First-principles data

When Si–O bond cleavage in Si(OH)₃-OSi(OH)₃ (a cluster model of SiO₂) by H₃PO₄ in aqueous solution (2 additional explicit H₂O, etchant at 1 mol L⁻¹, associative reaction path) is calculated with LC-ωPBE-D3(BJ)/SMD//B3LYP-D4 (remark: this method missed its lab check), the G_rel of the product complex (25 °C, reference: infinitely separated reactants) is 14.4 kJ mol⁻¹.
We ran PBE0-D3(BJ)/SMD//B3LYP-D4 on the aqueous SiF₃-CH(SiH₃)₂ + H2O reaction (Si–C cleavage, cluster model of SiC or SiCO) (associative pathway in pure water, 3 extra explicit H2O) (remark: this method missed its lab check; a structure keeps a stray imaginary mode) and found that its G_rel of the product complex (25 °C, reference: infinitely separated reactants) is -49.4 kJ mol⁻¹.
We ran ωB97M-V/C-PCM//B3LYP-D4 on the rupture of the Si–O linkage of SiF₃-OH by H₃PO₄ acting together with H₃O⁺ in water (associative mechanism, 3 additional explicit waters, preformed etchant complex at 1 mol/L) (remark: this method missed its lab check) and found that its G_rel of the product complex (25 °C, reference: infinitely separated reactants) is 42.8 kJ mol⁻¹.
When the aqueous cleavage of the Al-O bond of Al(OH)2(H2O)-OSi(OH)3 (a cluster model of a silicate of Al) by oxalic acid (3 additional explicit waters, etchant concentration 1 mol/L, via initial coordination of the entering group to the metal) is calculated with PBE0-D3(BJ)/SMD//B3LYP-D4 (remark: this method missed its lab check; includes the metal's uptake of water; the metal may hold too few waters; forms with a further bridge, which can be much lower, were left out), the G_rel of the product complex (25 °C, reference: infinitely separated reactants) is -64.5 kJ mol⁻¹.
When the aqueous etch step in which H2O cleaves the Si-Si bond of Si(OH)₃-Si(SiH₃)₂GeH₃ (cluster model of SiGe) (associative pathway in pure water, 3 extra explicit H2O) is calculated with r2SCAN-D4/SMD//B3LYP-D4 (remark: this method missed its lab check), the G_rel of the product complex (25 °C, reference: infinitely separated reactants) is -79.7 kJ mol⁻¹.
We ran ωB97M-V/C-PCM//B3LYP-D4 on HF₂⁻ attack on a Sn(OH)₃-OSn(OH)₃ cluster representing SnO₂ with Sn–O bond rupture in aqueous medium (2 additional explicit waters, etchant concentration 1 mol/L, via initial coordination of the entering group to the metal) (remark: this method missed its lab check; includes the metal's uptake of water; the metal may hold too few waters; forms with a further bridge, which can be much lower, were left out) and found that its G_rel of the product complex (25 °C, reference: infinitely separated reactants) is -121.2 kJ mol⁻¹.
When attack of H₂O₂ on the oxidized tantalum nitride surface model TaO(OH)₂-NHTaO(OH)₂ in water that cleaves Ta–N and leaves O–O intact (3 additional explicit waters, etchant concentration 1 mol/L, via initial coordination of the entering group to the metal) is calculated with r2SCAN-D4/SMD//B3LYP-D4 (remark: this method missed its lab check; includes the metal's uptake of water; the metal may hold too few waters; forms with a further bridge, which can be much lower, were left out), the G_rel of the product complex (25 °C, reference: infinitely separated reactants) is -206.0 kJ mol⁻¹.
We ran r2SCAN-D4/SMD//B3LYP-D4 on the aqueous reaction SiF₂NH(SiH₂NH)₃ (ring cluster model of silicon nitride) + OH⁻ with Si–N cleavage at SiF₂-NH (3 additional explicit H₂O, etchant at 1 mol L⁻¹, associative reaction path) (remark: this method missed its lab check) and found that its G_rel of the product complex (25 °C, reference: infinitely separated reactants) is -72.5 kJ mol⁻¹.
We ran LC-ωPBE-D3(BJ)/SMD//B3LYP-D4 on the aqueous cleavage of the Ge-O bond of Ge(OH)-OGeOH (a cluster model of GeO) by acid hydrolysis with H3O⁺ (3 further explicit waters, etchant at 1 mol/L, associative path) (remark: this method missed its lab check) and found that its G_rel of the product complex (25 °C, reference: infinitely separated reactants) is -3.7 kJ mol⁻¹.
We ran LC-ωPBE-D3(BJ)/SMD//B3LYP-D4 on the aqueous cleavage of the Si-N bond of Si(OH)2F-NHSiH3 (a cluster model of silicon nitride) by HF2⁻ with NH4⁺ (3 further explicit waters, etchant at 1 mol/L, its parts already together, associative path) (remark: this method missed its lab check) and found that its G_rel of the product complex (25 °C, reference: infinitely separated reactants) is -28.9 kJ mol⁻¹.
We ran LC-ωPBE-D3(BJ)/SMD//B3LYP-D4 on HF₂⁻ attack on an YCl₂(H₂O)-OY(OH)₂(H₂O) cluster representing Y₂O₃ with Y–O bond rupture in aqueous medium (3 additional explicit waters, etchant concentration 1 mol/L, via initial coordination of the entering group to the metal) (remark: this method missed its lab check; includes the metal's uptake of water; the metal may hold too few waters; forms with a further bridge, which can be much lower, were left out) and found that its G_rel of the product complex (25 °C, reference: infinitely separated reactants) is -128.8 kJ mol⁻¹.
When Ga–As bond cleavage in Ga(OH)₂(H₂O)-AsH₂ (a cluster model of GaAs) by H₂SO₄ in aqueous solution (extra explicit H2O: 3, etchant: 1 mol/L, preassociated, pathway: metal binds incoming ligand first) is calculated with r2SCAN-D4/SMD//B3LYP-D4 (remark: this method missed its lab check; includes the metal's uptake of water; the metal may hold too few waters), the G_rel of the product complex (25 °C, reference: infinitely separated reactants) is -50.3 kJ mol⁻¹.
We ran r2SCAN-D4/SMD//B3LYP-D4 on the aqueous cleavage of the Si-Si bond of Si(OH)3-Si(SiH3)3 (a cluster model of silicon) by HF2⁻ (3 further explicit waters, etchant at 1 mol/L, associative path) (remark: this method missed its lab check) and found that its G_rel of the product complex (25 °C, reference: infinitely separated reactants) is -96.8 kJ mol⁻¹.
We ran ωB97M-V/SMD//B3LYP-D4 on the aqueous cleavage of the Hf-O bond of Hf(OH)2F-OHf(OH)3 (a cluster model of HfO2) by H3PO4 (3 further explicit waters, etchant at 1 mol/L, a path on which the metal first binds the new group) (remark: this method missed its lab check; includes the metal's uptake of water; the metal may hold too few waters; forms with a further bridge, which can be much lower, were left out) and found that its G_rel of the product complex (25 °C, reference: infinitely separated reactants) is -125.5 kJ mol⁻¹.
When the aqueous cleavage of the In-O bond of In(OH)2(H2O)-OIn(OH)2(H2O) (a cluster model of In2O3) by oxalic acid (3 further explicit waters, etchant at 1 mol/L, a path on which the metal first binds the new group) is calculated with PBE0-D3(BJ)/SMD//B3LYP-D4 (remark: this method missed its lab check; includes the metal's uptake of water; the metal may hold too few waters; forms with a further bridge, which can be much lower, were left out), the G_rel of the product complex (25 °C, reference: infinitely separated reactants) is -106.2 kJ mol⁻¹.
When Ge–Si bond cleavage in Ge(SiH₃)(OH)₂-SiH₃ (a cluster model of SiGe) by HF in aqueous solution (6 additional explicit H₂O, etchant at 1 mol L⁻¹, associative reaction path) is calculated with ωB97M-V/C-PCM//B3LYP-D4 (remark: this method missed its lab check), the G_rel of the product complex (25 °C, reference: infinitely separated reactants) is -18.5 kJ mol⁻¹.
We ran PBE0-D3(BJ)/SMD//B3LYP-D4 on the H₂PO₄⁻-induced splitting of the Si–N bond of the water-solvated silicon nitride cluster Si(NH₂)(OH)₂-N(SiH₃)₂ (3 additional explicit H₂O, etchant at 1 mol L⁻¹, associative reaction path) (remark: this method missed its lab check) and found that its G_rel of the product complex (25 °C, reference: infinitely separated reactants) is -17.4 kJ mol⁻¹.
We ran ωB97M-V/C-PCM//B3LYP-D4 on the aqueous-phase reaction of H2O with SiF₃-SiH₂OH (Si cluster model) that breaks the Si-Si bond (associative pathway in pure water, 3 extra explicit H2O) (remark: this method missed its lab check) and found that its G_rel of the product complex (25 °C, reference: infinitely separated reactants) is -106.9 kJ mol⁻¹.
When Si(GeH₃)₃–GeH₃ + H2O (aqueous Si–Ge cleavage assisted by NH₃, SiGe cluster model) (3 additional explicit H₂O, etchant at 1 mol L⁻¹, associative reaction path) is calculated with PBE0-D3(BJ)/SMD//B3LYP-D4 (remark: this method missed its lab check), the G_rel of the product complex (25 °C, reference: infinitely separated reactants) is -2.6 kJ mol⁻¹.
When Si-Si bond cleavage in Si(SiH₃)F₂-SiH₃ (a cluster model of silicon) by HF₂⁻ in aqueous solution (6 additional explicit H₂O, etchant at 1 mol L⁻¹, associative reaction path) is calculated with PBE0-D3(BJ)/SMD//B3LYP-D4 (remark: this method missed its lab check), the G_rel of the product complex (25 °C, reference: infinitely separated reactants) is -104.0 kJ mol⁻¹.
When the Si-N bond-breaking reaction in wet etching of silicon nitride (modeled as a Si(OH)₃-NHSi(OH)₃ cluster) by aqueous HF₂⁻ with NH₄⁺ (associative mechanism, 3 additional explicit waters, preformed etchant complex at 1 mol/L) is calculated with LC-ωPBE-D3(BJ)/SMD//B3LYP-D4 (remark: this method missed its lab check), the G_rel of the product complex (25 °C, reference: infinitely separated reactants) is -31.5 kJ mol⁻¹.
When Ge-N bond breaking by aqueous HCl etchant on surface-oxidized Ge nitride (surface cluster model GeF₃-NH₂) (associative mechanism, 3 additional explicit waters, preformed etchant complex at 1 mol/L) is calculated with PBE0-D3(BJ)/SMD//B3LYP-D4 (remark: this method missed its lab check), the G_rel of the product complex (25 °C, reference: infinitely separated reactants) is -78.4 kJ mol⁻¹.
We ran ωB97M-V/SMD//B3LYP-D4 on Si–C bond cleavage of Si(OH)F₂–CH₂SiH₃, a SiC/SiCO cluster model, by two HF in aqueous solution (associative mechanism, 3 additional explicit waters, preformed etchant complex at 1 mol/L) (remark: this method missed its lab check) and found that its G_rel of the product complex (25 °C, reference: infinitely separated reactants) is -89.6 kJ mol⁻¹.
We ran LC-ωPBE-D3(BJ)/SMD//B3LYP-D4 on Si(OH)₃–GeH₃ + H2O (aqueous Si–Ge cleavage assisted by NH₃, SiGe cluster model) (3 additional explicit H₂O, etchant at 1 mol L⁻¹, associative reaction path) (remark: this method missed its lab check) and found that its G_rel of the product complex (25 °C, reference: infinitely separated reactants) is -65.6 kJ mol⁻¹.
We ran ωB97M-V/C-PCM//B3LYP-D4 on scission of the Zn-O linkage in Zn(OH)(H₂O)₂-OSn(OH)₃, a cluster model for an oxide containing In, Ga, Zn or Sn such as IGZO or ITO, by H2C2O4 in water (3 additional explicit waters, etchant concentration 1 mol/L, via initial coordination of the entering group to the metal) (remark: this method missed its lab check; includes the metal's uptake of water; the metal may hold too few waters; forms with a further bridge, which can be much lower, were left out) and found that its G_rel of the product complex (25 °C, reference: infinitely separated reactants) is -158.6 kJ mol⁻¹.
We ran PBE0-D3(BJ)/SMD//B3LYP-D4 on the wet-etch step in which aqueous F⁻ with NH₄⁺ cleaves the Si-Si bond of SiH(SiH₃)(OH)-SiH₃ (cluster model of Si) (associative mechanism, 3 additional explicit waters, preformed etchant complex at 1 mol/L) (remark: this method missed its lab check) and found that its G_rel of the product complex (25 °C, reference: infinitely separated reactants) is -55.0 kJ mol⁻¹.
When hydrolysis of the Si–O bond in the SiO₂ cluster model SiF₃-OSi(OH)₃ by H2O in aqueous solution (no additional explicit H2O molecules, 1 mol/L etchant, associative route) is calculated with ωB97M-V/C-PCM//B3LYP-D4 (remark: this method missed its lab check), the G_rel of the product complex (25 °C, reference: infinitely separated reactants) is 19.1 kJ mol⁻¹.
We ran r2SCAN-D4/SMD//B3LYP-D4 on the Si-O bond-breaking step in wet etching of low-k OSG (modeled by the Si(CH₃)(OH)₂-OSi(OH)₃ cluster) by H₃PO₄ plus H₃O⁺ in water (associative mechanism, 3 additional explicit waters, preformed etchant complex at 1 mol/L) (remark: this method missed its lab check) and found that its G_rel of the product complex (25 °C, reference: infinitely separated reactants) is 23.7 kJ mol⁻¹.
We ran ωB97M-V/C-PCM//B3LYP-D4 on the aqueous cleavage of the Si-Si bond of SiH(OSiH3)(SiH3)-SiH3 (a cluster model of silicon's native oxide) by water (helped by NH3) (3 additional explicit H₂O, etchant at 1 mol L⁻¹, associative reaction path) (remark: this method missed its lab check) and found that its G_rel of the product complex (25 °C, reference: infinitely separated reactants) is -70.3 kJ mol⁻¹.
When the aqueous cleavage of the Si-N bond of Si(NH2)2-NH in the ring Si(NH2)2NH(SiH2NH)3 (a cluster model of silicon nitride) by H3PO4 (3 further explicit waters, etchant at 1 mol/L, associative path) is calculated with ωB97M-V/C-PCM//B3LYP-D4 (remark: this method missed its lab check), the G_rel of the product complex (25 °C, reference: infinitely separated reactants) is -83.5 kJ mol⁻¹.
When Si–Ge bond cleavage in Si(OH)₃-Ge(GeH₃)₃ (a cluster model of SiGe) by HF in aqueous solution (3 additional explicit H₂O, etchant at 1 mol L⁻¹, associative reaction path) is calculated with PBE0-D3(BJ)/SMD//B3LYP-D4 (remark: this method missed its lab check), the G_rel of the product complex (25 °C, reference: infinitely separated reactants) is -76.7 kJ mol⁻¹.
When the aqueous cleavage of the Zr-O bond of Zr(OH)3-OZr(OH)3 (a cluster model of ZrO2) by HF (2 further explicit waters, etchant at 1 mol/L, a path on which the metal first binds the new group) is calculated with PBE0-D3(BJ)/SMD//B3LYP-D4 (remark: this method missed its lab check; includes the metal's uptake of water; the metal may hold too few waters; forms with a further bridge, which can be much lower, were left out), the G_rel of the product complex (25 °C, reference: infinitely separated reactants) is -43.1 kJ mol⁻¹.